First-principles data

Task: estimate the r2SCAN meta-GGA result for the MnP-type NiSi (110) twin boundary with Al in place of Ni (2.94 solute atoms per nm²) (remark: the solute changed the boundary's structure).
Answer: shortest Al-Si contact 2.48 Å, shortest Al-Ni contact 2.51 Å, Bader charge qB of the Al impurity 2.06 e and GB expansion along the plane normal, referenced to the clean GB 0.15 Å

Task: estimate the r2SCAN meta-GGA result for an O atom (bonded to 4 Zn; 2.61 Å from the defect) at an O vacancy holding one H (charge +1; as H on metal; the missing O was bonded to 1 In, 1 Ga and 2 Zn; nearest metals Ga at 2.0 Å, Zn at 2.2 Å, Zn at 2.4 Å, In at 3.0 Å and Ga at 3.1 Å) in amorphous InGaZnO4 (remark: such values missed their lab check; a learned potential made the glass; the sign means little, as η is near 1).
Answer: C_Q(¹⁷O) 1.60 MHz and quadrupolar asymmetry parameter ηQ 0.90

Q: What does r2SCAN meta-GGA give for an Ag-on-Ru substitution (Ag_{Ru}) in cubic AlRu [Pm-3m]?
A: The q_Bader(Ag) is -1.01 e, the magnetic moment on the Ag atom is 0.0 μ_B, the trace of the relaxation volume tensor is 3.6 Å3, the nearest Ag–Al separation is 2.69 Å and the nearest Ag–Ru separation is 2.95 Å.

Q: What does rev-vdW-DF2 give for the reaction Al(CH3CH(CH2)CH3)3Cl* + Ni(tmeda)Cl* → Ni(CH3CH(CH2)CH3)(tmeda)Cl* + Al(CH3CH(CH2)CH3)2Cl* on Al/Ni-terminated NiAl(110) (tmeda: tetramethylethylenediamine) (remark: this method missed its lab check; only an estimate, as no saddle converged; further bonds break past the saddle)?
A: The energy barrier measured from the isolated adsorbed reactants is 2.17 eV.

Q: What does r2SCAN+rVV10 give for the reaction Hf(NEtMe)4 → Hf(NEtMe)3* + NEtMe* (Hf(NEtMe)4 = tetrakis(ethylmethylamido)hafnium) on W (110), bare (1.13 nm² cell) (remark: not checked against measurements)?
A: The reaction energy from the separated reactants to the adsorbed products, with the surface annealed is -3.97 eV.

Task: estimate the r2SCAN-D4//ωB97X-D3(BJ) result for gaseous BH3(PH3) (name: trihydrido(phosphine)boron) (remark: not checked against measurements; the ion is at best metastable).
Answer: E(neutral) − E(anion) at the optimised anion geometry (weakly bound fragments) 2.61 eV

Task: estimate the r2SCAN meta-GGA result for cubic GaPdLi2 [F-43m] (remark: not checked against measurements).
Answer: spin-summed Fermi surface area 37.0 Å⁻², average carrier speed at the Fermi level 9.74 ×10⁵ m/s and N(EF) 0.343 states/(eV atom)

Task: estimate the r2SCAN with HSE06 band edges result for a Ga-on-Y substitution (Ga_{Y}) in rhombohedral YOF (in the growth that favours it most, with chemical potentials relative to the elements of 0 eV for Ga and -4.58 eV for Y) (remark: not checked against measurements).
Answer: ΔEf(q = 0) with the Fermi energy at the VBM 1.29 eV, ΔEf(q = -1) with the Fermi energy at the VBM 6.49 eV, ΔEf(q = -2) with the Fermi energy at the VBM 11.25 eV and formation energy (EF = Eg/2) 1.29 eV